When Cu2Pd3Se4 (P21/c) is calculated with DFT (r2SCAN), the mean atomic volume is 17.8 Å³ per atom.
We ran r2SCAN+rVV10 on Sr3Y3MgTe8 (R-3m) and found that its mean atomic volume is 34.0 Å³ per atom.
We ran DFT (r2SCAN) on PbCrTeO6 (C2) and found that its mean atomic volume is 13.7 Å³ per atom.
When Fe3Rh4Si (I4/mmm) is calculated with DFT (r2SCAN), the mean atomic volume is 13.2 Å³ per atom.
When LaGa4 (I4/mmm) is calculated with DFT (r2SCAN), the mean atomic volume is 20.5 Å³ per atom.
When PdGeBi (C2/m) is calculated with DFT (r2SCAN), the mean atomic volume is 22.4 Å³ per atom.
We ran DFT (r2SCAN) on CoNi2InC (P4/mmm) and found that its mean atomic volume is 11.3 Å³ per atom.
We ran r2SCAN+rVV10 on NaDyTe2 (R-3m) and found that its mean atomic volume is 30.9 Å³ per atom.
We ran DFT (r2SCAN) on Ca2AlSi2 (P4/mbm) and found that its mean atomic volume is 21.5 Å³ per atom.
We ran DFT (r2SCAN) on Ca2IrAu (P4/mmm) and found that its mean atomic volume is 21.4 Å³ per atom.
We ran DFT (r2SCAN) on Ca4HfN4 (P-1) and found that its mean atomic volume is 16.8 Å³ per atom.
When Au4BiSb (Amm2) is calculated with DFT (r2SCAN), the mean atomic volume is 23.1 Å³ per atom.